- rhombohedral aluminum scandium oxide Al3ScO6 (R-3, rhombohedral): DFT-PBEsol E_form -3.02 eV/atom
- rhombohedral ordered HgS0.4Se0.6 (R3m, rhombohedral): PET-OMat-S+D3(BJ) (machine-learned potential) softest optical mode frequency at q = 0 (negative if unstable) 18.28 cm-1
- orthorhombic Pt-Cd compound PtCd3 (Pmmm, orthorhombic): DFT (LDA) calculated band gap 0.00 eV
- Li2MgCdBiSb (Pmm2): r2SCANh calculated band gap 1.23 eV